First-principles data

orthorhombic RhPtZnIn (space group Pmmm, orthorhombic)
functional: r2SCAN
colour parameter L*: 78
a* coordinate in CIELAB color space: 1
CIELAB b*: 6
CIELAB chroma C*: 6

tetragonal Ir4PtAl5 (space group P4/mmm, tetragonal)
functional: r2SCAN
colour parameter L*: 74
a* coordinate in CIELAB color space: 3
CIELAB b*: 7
CIELAB chroma C*: 8

tetragonal La2Pt4Zn3In (space group P-4m2, tetragonal)
functional: r2SCAN
colour parameter L*: 76
a* coordinate in CIELAB color space: 6
CIELAB b*: 7
CIELAB chroma C*: 9

orthorhombic TiV2B (space group Cmcm, orthorhombic)
functional: r2SCAN
colour parameter L*: 79
a* coordinate in CIELAB color space: 0.00
CIELAB b*: 3
CIELAB chroma C*: 3

tetragonal ScHfCu4 (space group P4/mmm, tetragonal)
functional: r2SCAN
colour parameter L*: 76
a* coordinate in CIELAB color space: 0.00
CIELAB b*: 0.00
CIELAB chroma C*: 0.00

Zr2Ni2In (space group Cmmm)
functional: r2SCAN
colour parameter L*: 77
a* coordinate in CIELAB color space: -1
CIELAB b*: 0.00
CIELAB chroma C*: 1

MnFe2B4 (space group Immm)
functional: r2SCAN
colour parameter L*: 79
a* coordinate in CIELAB color space: -2
CIELAB b*: 7
CIELAB chroma C*: 7

Sr2Ni4SnSb3 (space group P-4m2)
functional: r2SCAN
colour parameter L*: 69
a* coordinate in CIELAB color space: 7
CIELAB b*: 11
CIELAB chroma C*: 13

rhombohedral Ag2GaAl2 (space group R-3m, rhombohedral)
functional: r2SCAN
colour parameter L*: 92
a* coordinate in CIELAB color space: 0.00
CIELAB b*: -1
CIELAB chroma C*: 1

alpha-gold monoselenide
functional: r2SCAN+rVV10
colour parameter L*: 69
a* coordinate in CIELAB color space: 1
CIELAB b*: 3
CIELAB chroma C*: 3

cubic DyBi (dysprosium bismuthide) (space group Fm-3m, cubic)
functional: r2SCAN+rVV10
colour parameter L*: 70
a* coordinate in CIELAB color space: 0.00
CIELAB b*: 0.00
CIELAB chroma C*: 0.00

trigonal Hf4CAs2N (space group P-3m1, trigonal)
functional: r2SCAN
colour parameter L*: 74
a* coordinate in CIELAB color space: 2
CIELAB b*: 3
CIELAB chroma C*: 4